{"formula": "interface between Ti(0001) and LaScO3(100)", "xc": "r2SCAN+rVV10", "remark": "this method failed a lab check: a work of adhesion's change between two substrates", "work of separation [J m-2]": 2.28, "work of adhesion W_ad (at most 2γ_metal) [J m-2]": 2.28, "Young's contact angle [deg]": 93}
{"formula": "Pd7Se4(010) [P21212] on Bi2Se3(0001) [R-3m]", "xc": "r2SCAN+rVV10", "remark": "this method failed a lab check: work of separation", "work of separation [J m-2]": 0.71}